Computed values

ScRu<sub>4</sub>Sn<sub>3</sub>(100) surface (I4/mmm, #139) (t<sub>film</sub> = 11.2 Å) was studied in HSE, where its electron work function equals 4.47 eV.
Within GGA-PBEsol, SrAuAs(11-20) surface (P-6m2, #187) (t<sub>film</sub> = 6.6 Å) is found to have an electron work function of 3.62 eV.
Within r²SCAN, a (110)-oriented film of NiAu<sub>2</sub>Zn (ca. 8 Å thick, outermost gold exchanged for palladium) is found to have an electron work function of 4.73 eV.
Within BEEF-vdW, HfCu<sub>2</sub>Al(10-10) surface (P6<sub>3</sub>/mmc, #194) (t<sub>film</sub> = 3.6 Å) is found to have an electron work function of 3.97 eV.